First-principles data

## AlClI₂(ads) → AlClI(ads) + I(ads) on Al/Cu-terminated η2-CuAl(001) in the b < c < a axis setting
rev-vdW-DF2 results
Al-I bond length in the transition state (breaking bond): 3.92 Å
magnitude of the TS imaginary frequency with the slab atoms held fixed: 23 1/cm
Bader charge on the adsorbate in the transition state (net): -0.55 e
ZPVE correction to the forward barrier height: -0.01 eV

## reaction 2 NiCp2(g) + 3 [Al(CH3)2Cl]2(g) + 31/6 H2(g) → Ni2Al3(s) + 3 Al(CH3)Cl2(g) + 4 CpH(g) + 2/3 C2H4(g) + 23/3 CH4(g)
ωB97M-V with measured sublimation enthalpies and rev-vdW-DF2's formation energy of the solid results
remark: this method missed its lab check
enthalpy of reaction at 298 K: -3.59 eV

## the aqueous oxidation of the Si-Ge bond of SiF3-Ge(GeH3)3 (a cluster model of SiGe) by H2O2, 3 further explicit waters, etchant at 1 mol/L, multistep oxidation
LC-ωPBE-D3(BJ)/SMD//B3LYP-D4 results
remark: this method missed its lab check
ΔG_RC relative to isolated reactants (T = 25 °C): 34.1 kJ mol⁻¹
ΔG at 25 °C from the separated reactants to the first transition state (Si–O bond formation with hydrogen transfer): 37.7 kJ mol⁻¹
ΔG(separated reactants → intermediate adduct) at 25 °C: 34.7 kJ mol⁻¹
free energy of the second transition state (formation of the Ge-O bond, cleavage of the Si-Ge and O-O bonds and hydrogen transfer) with respect to the isolated reactants at 25 °C: 87.1 kJ mol⁻¹
ΔG_PC relative to isolated reactants (T = 25 °C): -426.3 kJ mol⁻¹

## zincblende gallium antimonide, pair made of the Ga vacancy and the Sb vacancy, in its lowest form at each charge
HSE06 results
remark: not checked against measurements
change in defect formation energy at -1.5% volumetric strain under hydrostatic deformation, charge state 0: -7 meV
change in defect formation energy at +1.5% volumetric strain under hydrostatic deformation, charge state 0: -11 meV
strain-induced change in formation energy of the defect in charge state 0, most favourable orientation, (001) biaxial strain of -2%: -72 meV
strain-induced change in formation energy of the defect in charge state 0, most favourable orientation, (001) biaxial strain of +2%: -71 meV
E_form(ε = -1%) − E_form(ε = 0), uniaxial σ ∥ [110], q = 0, lowest-energy orientation: -20 meV
E_form(ε = +1%) − E_form(ε = 0), uniaxial σ ∥ [110], q = 0, lowest-energy orientation: -22 meV

## AlSb (F-43m) with Ge on 6.25% of the Sb sites (1.1×10²¹ cm⁻³), periodic array of neutral dopants, at the undoped r2SCAN+rVV10 lattice, no spin-orbit coupling
HSE06 on r2SCAN geometries results
remark: not checked against measurements
ratio of free-hole concentration to dopant concentration: 1
computed intrinsic band gap of the host material: 1.738 eV

## In-Ga-O in the amorphous phase (In:Ga at. ratio 1:2), O atom (bonded to 1 In and 3 Ga; 3.17 Å from the defect) at interstitial H (charge -1; as a hydroxyl; nearest metals Ga at 2.5 Å, In at 2.7 Å, Ga at 2.8 Å, Ga at 3.0 Å and In at 3.1 Å)
HSE06 on r2SCAN geometries results
remark: such values missed their lab check; a learned potential made the glass; metals trap two of the electrons, and in HSE06 such forms are almost never as stable as charge +1
¹⁷O QCC (C_Q): 2.68 MHz

## (110)-oriented silicon with hydrogen surface termination outside the reaction site, band of the scissor of SiH2 bonded to Ge and Si (one mode per cell) at the reacting site after the step Si2H6(g) → Si2H5* + H* (at two bonded surface atoms (bare Si and bare Ge)), 1.3 nm² cell
PBEsol results
remark: not checked against measurements; the product may have lower forms; rough, from few k-points
total in-plane IR intensity per cell (both components added): 10 km/mol

## monoclinic zirconium dioxide, pair made of Ga replacing Zr and Sc replacing Zr, charge -1, spin 1/2, about C1 symmetry, nucleus: Zr with 7 O at 2.05 to 2.29 Å, 4.75 Å from the atom with the most spin
DD-PBE0 on HSE06 geometries results
remark: this charge is never the stable one; the isotropic part is numerically unsure by about 3 MHz; the isotropic part lacks core polarization
⁹¹Zr isotropic hyperfine coupling constant: -0.64 MHz